Simulation summary

Calculations on PbBi5 (space group #189) (at 3 GPa) with r2SCAN meta-GGA yield a volume of 29.6 Å³ per atom.
With PET-OMAD-S (machine-learned potential), we obtain for ordered In0.6Ga0.4P0.6As0.4 (space group #44) a volume of 24.3 Å³ per atom.
With DFT (PBE), we obtain for Pt5Pd3Si8 (space group #6) (at 1.5 GPa) a volume of 15.2 Å³ per atom.
With DFT (PBEsol), we obtain for TiTaRu2 (space group #123) (-1% uniaxial strain along [001]) a volume of 14.8 Å³ per atom.
Calculations on ordered Cd0.5Zn0.5S (space group #156) with PET-OMAD-S (machine-learned potential) yield a volume of 21.9 Å³ per atom.
Calculations on HfTa3NbC5 (space group #44) (+1.5% biaxial strain in the (001) plane) with DFT (PBE) yield a volume of 11.7 Å³ per atom.
Calculations on Ge2BiSbS5 (space group R3m) (+0.8% uniaxial strain along [0001]) with rev-vdW-DF2 yield a volume of 23.6 Å³ per atom.
Calculations on GeNbCSn (space group #25) (at 4.5 GPa) with rev-vdW-DF2 yield a volume of 19.5 Å³ per atom.
With PBE+D3(BJ), we obtain for AgInOSe (space group #25) (at 2 GPa) a volume of 20.1 Å³ per atom.
With DFT (PBEsol), we obtain for RhCoPt2 (space group #12) (-1% uniaxial strain along [001]) a volume of 13.7 Å³ per atom.
Calculations on Ba2LaCu2BiO7 (space group #25) with DFT (PBE) yield a volume of 15.9 Å³ per atom.
With DFT (PBEsol), we obtain for Hf2CN (space group #166) a volume of 11.8 Å³ per atom.
With PET-MAD-S 1.6 (machine-learned potential), we obtain for Pb4SnS5 (space group #139) a volume of 26.4 Å³ per atom.
With DFT (PBE), we obtain for Ag3CuCl2Br2 (space group R-3m) (at 1 GPa) a volume of 21.5 Å³ per atom.
Calculations on ordered Ge0.25Si0.75C (space group #156) with DFT (PBEsol) yield a volume of 10.8 Å³ per atom.
With PBE+U, we obtain for CdNiO2 (space group #166) (-1.2% biaxial strain in the (0001) plane) a volume of 11.4 Å³ per atom.